Calculated properties

copper (Fm-3m, cubic), Te substituting for Cu at an extrinsic stacking fault (ESF) on (111) by PBEsol on r²SCAN geometries (remark: not checked against measurements) => ΔE_seg (site adjacent to the fault plane, nearest position, negative = segregation favored) -0.178 eV
silicon (Fd-3m, cubic), Cu interstitial at the (111) coherent twin boundary, charge state +1 by HSE06 on r²SCAN geometries (VASP) (remark: not checked against measurements) => E_seg at the most favorable fault site, negative for attraction to the fault -0.023 eV
Ir (Fm-3m), Ta on Ir's site at the coherent twin boundary on (111) by RPBE on r²SCAN geometries (remark: not checked against measurements; the reference site may not be converged) => ΔE_seg (site adjacent to the fault plane, nearest position, negative = segregation favored) -0.095 eV, ΔE_seg (most favorable site near the fault, negative = segregation favored) -0.146 eV
gallium nitride (P63mc, hexagonal), V_N at the (0001) extrinsic stacking fault (ESF), charge state +1 by HSE06 on r²SCAN geometries (remark: not checked against measurements) => dopant segregation energy at the site closest to the fault plane, taken from the side of the polar fault with the lower dopant energy, negative values meaning segregation is favored 0.138 eV, dopant segregation energy at the most favorable site near the fault, taken from the side of the polar fault with the lower dopant energy, negative values meaning segregation is favored 0.006 eV